With r2SCAN+D3(BJ), we obtain for Ge substituting for N in PNF2 (Cmc21) (1 in 8) a total spin moment m_s of the cell of 1 μB and a largest local spin magnetic moment μ_spin of 0.341 μB.

Calculations on an I-for-Se substitution (next to 3 Hf) in Hf₂ZrS₄Se₂ (P3m1, No. 156) (1 in every 8 substituted) with DD-r2SCANH (remark: doubtful) yield a total spin moment m_s of the cell of 0.500 μB and a largest local spin magnetic moment μ_spin of 0.065 μB.

With HSE06, we obtain for a neutral Pd vacancy defect (site 5 of 5) in VCrPd₁₄ (P4/mmm, No. 123) (32-site supercell) (remark: doubtful) a total spin moment m_s of the cell of 6.869 μB.

With r2SCAN, we obtain for a neutral Rb vacancy defect in CsRbK₂OI₂ (I4mm, No. 107) (35-site supercell) a total spin moment m_s of the cell of 1 μB and a largest local spin magnetic moment μ_spin of 0.585 μB.

With rVV10, we obtain for an I-for-Se substitution in ordered MoSSe₀.₅Te₀.₅ (P6̄m2, No. 187) (1 in every 6 substituted) (remark: doubtful: the moment doesn't fit the electron count, so bands are partly filled on this k-mesh) a total spin moment m_s of the cell of 0.615 μB and a largest local spin magnetic moment μ_spin of 0.144 μB.

With LDA, we obtain for a neutral Li vacancy defect in Na₂LiIrCl₆ (R3, No. 146) (40-site supercell) a total spin moment m_s of the cell of 0.961 μB and a largest local spin magnetic moment μ_spin of 0.176 μB.

With PBEsol, we obtain for a neutral native In interstitial in InAlS₃ (P6₃/mmc, No. 194) (30-site supercell) (remark: doubtful) a total spin moment m_s of the cell of 0.179 μB and a largest local spin magnetic moment μ_spin of 0.006 μB.

Calculations on a neutral Hg vacancy defect (site 3 of 3) in ordered Hg₀.₃₇₅Zn₀.₆₂₅S₀.₈₇₅Se₀.₁₂₅ (P3m1, No. 156) (48-site supercell) with r2SCAN+D3(BJ)-ATM (remark: doubtful: the moment doesn't fit the electron count, so bands are partly filled on this k-mesh) yield a total spin moment m_s of the cell of 0.556 μB and a largest local spin magnetic moment μ_spin of 0.092 μB.